crystal, system, functional, minimum Ni-Ni interatomic distance in the cluster [Å], min. distance to a surface iridium atom [Å], net Bader charge of the cluster [e], net Hirshfeld spin moment of the cluster [μ_B], cluster–substrate binding energy excluding the relaxation of the detached cluster (positive = bound) [eV]
a 2-atom Ni cluster on Ir(111), lowest flat-lying form, r2SCAN+rVV10, 2.47, 2.40, 0.53, 1.8, 6.51